Simulation summary

Q: What does PBE0-D3(BJ)//ωB97X-D3(BJ) give for the reactant complex of the gas-phase reaction CH3C(O)OH + SiF(OSiH3)3 → HF + Si(OSiH3)3(OC(O)(CH3)) (singlet; second reactant: a molecular model of a fluoride; surface modeled: silica) (remark: not checked against measurements)?
A: The ΔH_298 with respect to the isolated reactants is -35.4 kJ/mol.

Task: estimate the r2SCAN+rVV10 result for Lu-doped zinc-blende GaN (4.17% of cations replaced) (stress-free, Ga46Lu2N48 SQS supercell, one configuration) (remark: not checked against measurements).
Answer: cell parameter a 4.515 Å

Task: estimate the r2SCAN on r2SCAN+rVV10 geometries result for the 6-cation-layer rutile (P42/mnm) TiO2(101) slab in vacuum (2×1 slab model with a 50 Å² cross section, 2 HCl added to each of its two faces) (remark: not checked against measurements).
Answer: surface energy (mean of both faces, relative to the crystal and free HCl at 0 K) 0.24 J m-2 and ΔE_ads per HCl vs. the bare slab (exothermic if negative) -1.554 eV

Task: estimate the r2SCAN with semicore states result for a Zn atom (bonded to 4 O at 1.94 to 1.98 Å) in amorphous Ga-Zn oxide (Ga:Zn = 1:2) (defect-free, quenched sample 2) (remark: such values missed their lab check; a learned potential made the glass).
Answer: QCC C_Q for Zn-67 -23.4 MHz